DFT results

Calculations on I on S's site in wurtzite CdS [P63mc] (with the pure elements as reservoirs) with rev-vdW-DF2 with HSE06 band edges (remark: not converged with the cell's size; not checked against measurements) yield a formation energy with Fermi level in mid gap of 0.37 eV and a most stable charge with Fermi level in mid gap of 1 e.